First-principles data

monoclinic AgBiSnSe3 (space group P21/m) by r2SCAN+rVV10 -> energy separation ΔE to the next valence band 0.25 eV
orthorhombic CaSc2Te4 (space group Imma) by r2SCAN+rVV10 -> energy separation ΔE to the next valence band 0.00 eV
triclinic Cs2Li2TiO4 (space group P-1) by r2SCAN -> energy separation ΔE to the next valence band 0.03 eV
monoclinic Cs2GeSe3 (space group C2/m) by r2SCAN+rVV10 -> energy separation ΔE to the next valence band 0.02 eV
orthorhombic VOCl3 (space group Pnma) by r2SCAN+rVV10 -> energy separation ΔE to the next valence band 0.00 eV
BaTb2O4 (space group Pnma) by r2SCAN -> energy separation ΔE to the next valence band 0.00 eV
KLi2SbI6 (space group R-3) by r2SCAN+rVV10 -> energy separation ΔE to the next valence band 0.33 eV
rhombohedral CsYIn2Cl6 (space group R3) by r2SCAN+rVV10 -> energy separation ΔE to the next valence band 0.28 eV